Simulation summary

OsP4 (space group C2221) by DD-RSH-CAM => calculated E_gap 1.21 eV [experimental value: OsP4 (r, CdP4 type, P21/c): band gap 0.4 eV (powder, 300 to 500 K, thermal gap, twice the resistivity activation energy, resistivity vs temperature)]
Cr2WNi9 (space group P-3m1) by LDA => average DOS within approximately ±0.4 eV of the Fermi level 1.017 states/eV per atom, spin polarisation near the Fermi level 57.10 %, maximum site-projected spin moment 2.347 Bohr magnetons
ZrInSeS (space group R3m) by r2SCAN => average volume per atom 24.7 Å³/atom
Zr4AuCu (space group Cmmm) by PBEsol => average DOS within approximately ±0.2 eV of the Fermi level 0.625 states/eV per atom, arithmetic mean of the Voigt and Reuss shear moduli 43.63 GPa, Young's modulus (Voigt–Reuss–Hill average) 117.3 GPa, Drude ħω_p (rms average over x, y and z) 3.617 eV, orientation-averaged ρλ product 16.27 10⁻¹⁶ Ω m², Voigt-Reuss-Hill Poisson ratio ν_VRH 0.344
CdGaAsSe (space group R3m) by mBEEF => average volume per atom 25.9 Å³/atom
GaAlAs2 (space group Pmn21) by PBEsol => average volume per atom 22.7 Å³/atom
AuAgPb4 (space group P4/mmm) by HSE06 (remark: without LO-TO splitting) => highest-frequency Γ mode without LO–TO splitting 101 cm-1
Li2Ba2ZrSe3S2 (space group C2/m) by PET-OMat-S (machine-learned potential) => arithmetic mean of the Voigt and Reuss shear moduli 23.59 GPa, Young's modulus (Voigt–Reuss–Hill average) 58.70 GPa, frequency of the highest optical mode at Γ in the computed cell 392.9 cm-1, Voigt-Reuss-Hill Poisson ratio ν_VRH 0.244, longitudinal sound velocity v_l (polycrystalline) 3.989 km s⁻¹, transverse sound velocity v_t of the polycrystalline aggregate 2.320 km s⁻¹
Li7TaO6 (space group R3), -2.4% biaxial strain in the (0001) plane by r2SCAN => calculated E_gap 5.09 eV
CaHg3F8 (space group Pm-3m) by mBEEF => average volume per atom 14.6 Å³/atom
BaGa4Al3 (space group P4/mmm) by PBEsol => average DOS within approximately ±0.2 eV of the Fermi level 0.288 states/eV per atom, arithmetic mean of the Voigt and Reuss shear moduli 35.68 GPa, Young's modulus (Voigt–Reuss–Hill average) 88.93 GPa, elastic stiffness constant C11 95.96 GPa, elastic stiffness constant C12 42.61 GPa, elastic stiffness constant C13 30.46 GPa
Li2H6PtO6 (space group P-3) by rVV10 => E_form -1.25 eV/atom